DFT results

When Sc$_{4}$SiGe$_{3}$ [Cm] is calculated with DFT (PBEsol), the density of states within about 0.2 eV of the Fermi level is 0.502 states/eV per atom, the shear modulus (Hill average) is 66.52 GPa, the Young's modulus (Hill average) is 163.6 GPa, the Poisson's ratio (Hill average) is 0.230, the longitudinal speed of sound in a polycrystal is 6.269 km/s and the transverse speed of sound in a polycrystal is 3.714 km/s.

We ran r2SCAN+D3(BJ) on VTe3 [Cmcm] (at 1 GPa) and found that its density of states within about 0.2 eV of the Fermi level is 0.446 states/eV per atom.

When TaIrCo4 [F-43m] is calculated with r2SCAN meta-GGA, the density of states within about 0.2 eV of the Fermi level is 0.931 states/eV per atom, the spin polarisation near the Fermi level is -57.92 % and the largest spin moment on one atom is 1.929 μB.

We ran DFT (PBEsol) on Ru$_{3}$NiCo$_{3}$ [R3m] and found that its density of states within about 0.2 eV of the Fermi level is 1.329 states/eV per atom, its spin polarisation near the Fermi level is -17.53 % and its largest spin moment on one atom is 1.483 μB.